Computed values

At the r2SCAN+rVV10 level, C13H20O5 (P21, monoclinic) shows a formation energy per atom of -0.34 eV per atom.
According to r²SCAN, Sc6RuIn5 (Cmmm) has a formation energy per atom of -0.54 eV per atom.
At the r²SCAN level, In2SrGe2 (P-3m1, trigonal) shows a Sr 4d partial density of states at the Fermi level per eV per Sr atom of 0.024, an In 5s partial density of states at the Fermi level per eV per In atom of 0.021, an In 5p partial density of states at the Fermi level per eV per In atom of 0.024, a Ge 4s partial density of states at the Fermi level per eV per Ge atom of 0.008 and a Ge 4p partial density of states at the Fermi level per eV per Ge atom of 0.11.
According to r²SCAN, CrZrSi2 (Pbam, orthorhombic) (remark: metallic, and in good metals electrons carry most of the heat) has a B/G ratio of 1.21, a speed of sound (longitudinal) of 7.23 km/s, a transverse sound velocity of 4.53 km/s, a vm of 4.99 km/s, a Debye temperature of 601 K and a theoretical minimum κL of 1.5 W/(m·K).
At the HSE06 level, orthorhombic perovskite UNaO3 shows a theoretical band gap of 3.78 eV.
At the r²SCAN level, AmCu3SrRaO7 (Pmm2, orthorhombic) shows a volume per atom of 13.4 Å3/atom.
According to r²SCAN, Pd7MnSb2As2 (I4/mmm, tetragonal) has an average Bader volume of Mn of 11.0 Å³, an average Bader volume of Pd of 18.0 Å³, an average Bader volume of Sb of 24.5 Å³ and an average Bader volume of As of 20.6 Å³.
At the r2SCAN+U level, MnFe3Sb2P6O24 (P1, triclinic) shows a Js of 0.025 T.